Computed values

Within GGA-PBEsol, substitutional Sb on the Ti site in TiSi2 (Fddd) (a < b < c) (remark: not checked against measurements) is found to have an E_f − E_f,min for Sb sites, Ti-rich limit bounded by zero native defect formation energy of 5.12 eV, an E_f − E_f,min for Sb sites, Si-rich limit bounded by zero native defect formation energy of 0.00 eV and an E_f − E_f,min for Sb sites at mid-range chemical potentials of 2.47 eV.